- Pb3HfZr2O9 (Cmmm): mBJ (remark: doubtful) electron effective mass 0.37 m_0
- Pt<sub>2</sub>SnS<sub>6</sub> (#162): LDA directionally averaged hole effective mass (harmonic mean) 0.717 m_0
- Mg<sub>4</sub>SeTe<sub>3</sub> (#121): GLLB-SC calculated E<sub>g</sub> 4.32 eV
- Sn<sub>2</sub>Pb<sub>2</sub>S<sub>3</sub>Se (#8): SevenNet-l3i5 (machine-learned potential) incompressibility 36 GPa
- HgO (#152): MACE-MPA-0 (machine-learned potential) Debye temperature derived from elastic moduli 149.0 K
- Ti<sub>2</sub>SrEuO<sub>6</sub> (#121), +2% (100) biaxial strain, out-of-plane dimension fixed: GGA-PBEsol average nearest-neighbor distance 2.099 angstrom, minimum distance from Eu to its nearest neighbors 2.549 angstrom, d<sub>max</sub> from Eu to its first coordination shell 3.049 angstrom
- Sn<sub>3</sub>Si<sub>5</sub> (#35), ε_[100] = -1%, uniaxial: GGA-PBEsol d<sub>max</sub> from Si to its first coordination shell 2.584 angstrom, strain averaged over the two transverse directions 0.239 %
- BiAgO<sub>2</sub> (#99), at 4.5 gigapascals: GGA-PBEsol (remark: doubtful: the gap is so narrow that the bands may be crossed or inverted) calculated min. direct gap 0.521 eV
- W<sub>3</sub>NbS<sub>7</sub>Se (#6), ε_[010] = +0.75%, uniaxial: PBE+D3(BJ) V/N 18.0 Å3/atom
- Sn2CSe6 (C222): r²SCAN (remark: doubtful: the gap is so narrow that the bands may be crossed or inverted) calculated min. direct gap 0.132 eV
- Co<sub>2</sub>RuMnGe<sub>2</sub> (#164): revPBE D(E) averaged from about 0.2 eV below to about 0.2 eV above E<sub>F</sub> 0.438 states/eV per atom, spin polarization around the Fermi energy 68.79 %, maximum local spin moment 3.146 Bohr magnetons
- Bi<sub>4</sub>Co<sub>3</sub>O<sub>6</sub>F<sub>6</sub> (#1): r²SCAN calculated band gap on the k-point mesh, which may exceed the true gap (0 if below 0.1 eV) 1.68 eV